DFT results

At the RPBE on r2SCAN geometries level, Ga migration by the vacancy mechanism in Nb2N [P-31m] (on Nb's site, paired with a vacancy of Nb) (remark: not checked against measurements) shows a vacancy–solute binding energy, positive for attraction of 0.43 eV.